DFT results

r2SCAN+rVV10 run on CF adsorbed on bare anatase TiO2(101), coverage 0.86 per nm², intact (remark: not checked against measurements; a self-trapped state could be lower; the gap nearly closes, so it's sensitive to the cell and method; at best metastable, as a reacted form is lower in r2SCAN+rVV10; a bond of the surface opens) finished: adsorption energy (negative if bound) = -3.05 eV
optB88-vdW//rev-vdW-DF2 run on H2O on O-precovered Ir(211) (9.1 O/nm²), slab area 1.09 × 10⁻¹⁴ cm² per cell (remark: the same calculation in rev-vdW-DF2 missed its lab check on clean surfaces; the layer has a lower arrangement that the search missed; the search may have missed a lower arrangement of the layer) finished: adsorption energy E_ads (negative = bound) = -1.02 eV, shift in adsorption energy vs. the clean surface (positive if weaker) = -0.31 eV
r2SCAN+rVV10//rev-vdW-DF2 run on TiCl4/Al-terminated Al3Ti(110) with an Ti precoverage of 17.9 nm⁻², slab area 1.4 × 10⁻¹⁴ cm² per cell (remark: the same calculation in rev-vdW-DF2 missed its lab check on clean surfaces; the surface itself rearranges; the program warned about an electronic state; it may split as it lands) finished: adsorption energy E_ads (negative = bound) = -7.17 eV, shift in adsorption energy vs. the clean surface (positive if weaker) = -4.70 eV
HSE06-D3//r2SCAN+rVV10 run on CoCp2 adsorbed on amorphous HfO2 with 6.7 F per nm², non-dissociative adsorption, θ = 0.84 nm⁻² (remark: not checked against measurements; one small patch, and a learned potential made the glass; the surface is metastable, as it has a lower form) finished: adsorption energy (negative if bound) = -1.27 eV
r2SCAN+rVV10//rev-vdW-DF2 run on CO adsorbed on Al-terminated NiAl(100) (remark: the same calculation in rev-vdW-DF2 missed its lab check) finished: adsorption energy E_ads (negative = bound) = -2.04 eV, formation energy E_f with respect to gaseous CH4, H2O and H2 = 1.03 eV
rev-vdW-DF2 run on CH4 adsorbed on Si-terminated Mo3Si(110) precovered with 7.4 CH3 per nm², 1.35 nm² cell (remark: this method missed its lab check on clean surfaces; the layer has a lower arrangement that the search missed) finished: adsorption energy E_ads (negative = bound) = -0.12 eV, shift in adsorption energy vs. the clean surface (positive if weaker) = 0.02 eV
RPBE//rev-vdW-DF2 run on CoCl2/Si-terminated CoSi2(111) with an H precoverage of 10.8 nm⁻², slab area 1.12 × 10⁻¹⁴ cm² per cell (remark: the same calculation in rev-vdW-DF2 missed its lab check on clean surfaces) finished: adsorption energy E_ads (negative = bound) = -2.24 eV, shift in adsorption energy vs. the clean surface (positive if weaker) = 0.13 eV
RPBE//rev-vdW-DF2 run on CH3OH on N(CH3)2/Mo(321) at a precoverage of 3.6 N(CH3)2/nm², slab area 1.11 × 10⁻¹⁴ cm² per cell (remark: the same calculation in rev-vdW-DF2 missed its lab check on clean surfaces) finished: adsorption energy E_ads (negative = bound) = 0.67 eV, shift in adsorption energy vs. the clean surface (positive if weaker) = 1.12 eV
HSE06-D3//r2SCAN+rVV10 run on O3 adsorbed on hydroxylated MgO(111), with 13.1 bridging OH per nm², coverage 1.09 per nm², intact (remark: not checked against measurements; its spin isn't that in which it was relaxed; the program warned about an electronic state; the gap nearly closes, so it's sensitive to the cell and method) finished: adsorption energy (negative if bound) = -0.16 eV
optB88-vdW//rev-vdW-DF2 run on Ni(CO)4 on Ni-terminated δ-Ni2Si(100) (b < a < c setting) with 5.7 CH3 nm⁻² preadsorbed, slab area 1.05 × 10⁻¹⁴ cm² per cell (remark: the same calculation in rev-vdW-DF2 missed its lab check on clean surfaces; the layer rearranges into a higher form than its reference, and a lower one may exist; it may split as it lands) finished: adsorption energy E_ads (negative = bound) = -1.55 eV
RPBE//rev-vdW-DF2 run on Al(CH3CH(CH2)CH3)2(CH3O) adsorbed on Al-terminated D023-ZrAl3(110) (remark: the same calculation in rev-vdW-DF2 missed its lab check; some starts fell apart, so it may be short-lived) finished: adsorption energy E_ads (negative = bound) = -0.64 eV, ΔE_form (ref. Al(s), CH4(g), H2O(g), H2(g)) = 6.39 eV
ωB97M-V//r2SCAN+rVV10 run on N2O on an initially clean (110) surface of In0.5Ga0.5As, non-dissociative adsorption, θ = 0.69 nm⁻² (remark: the same calculation in r2SCAN+rVV10 missed its lab check; the alloy is an ordered stand-in) finished: adsorption energy (negative if bound) = -0.36 eV
r2SCAN+rVV10//rev-vdW-DF2 run on AlH3 on the (111) surface of platinum (remark: the same calculation in rev-vdW-DF2 missed its lab check) finished: adsorption energy E_ads (negative = bound) = -4.20 eV, formation energy with respect to solid Al and gas-phase H2 = -2.65 eV
rev-vdW-DF2//r2SCAN+rVV10 run on O2 on H-terminated 4H-SiC(000-1), all top-layer C dangling bonds capped by H, non-dissociative adsorption, θ = 1.02 nm⁻² (remark: not checked against measurements; the gap nearly closes, so it's sensitive to the cell and method; at best metastable, as a reacted form is lower in r2SCAN+rVV10) finished: adsorption energy (negative if bound) = -0.10 eV
RPBE-D3//r2SCAN+rVV10 run on atomic N adsorbed on α-quartz SiO2(0001) with 9.7 F per nm², 0.70/nm² coverage (remark: not checked against measurements; at best metastable, as a reacted form is lower in r2SCAN+rVV10) finished: adsorption energy (negative if bound) = -0.06 eV, adsorption energy per half N2 molecule consumed, free N2 as reference = 5.00 eV
rev-vdW-DF2//r2SCAN+rVV10 run on O2 on the (111) face of fluorinated bixbyite Y2O3 with 9.3 F/nm², non-dissociative adsorption, θ = 0.52 nm⁻² (remark: not checked against measurements; one of several forms of this termination) finished: adsorption energy (negative if bound) = -0.13 eV